DFT-PBEsol run on (11-20)-oriented MgZn2SSe2 surface in No. 156, film 6.0 angstroms in thickness finished: electron affinity = 3.55 eV
HISS run on (11-20)-oriented CaHfO3 surface in No. 148, film 11.0 angstroms in thickness finished: theoretical bandgap energy = 6.05 eV
PET-OMat-S (machine-learned potential) run on TiTa3Nb2Ge3 in No. 146 finished: cell volume per atom = 18.3 Å³/atom
DFT-PBEsol run on UNi2Al3 in No. 65 finished: electronic density of states near the Fermi level (within about 0.4 eV) = 1.158 states/eV per atom, largest on-site spin moment = 1.599 μB
PBEsol+D3 run on MgZn3Se2Te2 in No. 35 finished: E_form = -0.51 eV/atom
r²SCAN+D3(BJ) run on GaS in No. 12, ultrathin sheet, 1 monolayer finished: avg. NN distance rNN = 2.332 angstrom, distance between the outermost atomic planes = 5.040 angstrom, lattice parameter a = 3.582 angstrom, cell parameter along the b axis = 21.41 angstrom
PET-OMat-S (machine-learned potential) run on pyrite-type PdN2 in Pa-3, neutral Pd vacancy, 48-atom cell, Pd-rich finished: formation energy = -0.43 eV
DFT-r2SCAN run on IrAlO4 in No. 65 finished: lattice parameter a = 6.223 angstrom, cell parameter along the b axis = 6.293 angstrom, unit cell dimension c = 3.011 angstrom, volumetric mass density = 7.976 g/cm^3, avg. NN distance rNN = 1.910 angstrom, avg. distance from Ir to its 6 NNs = 1.946 angstrom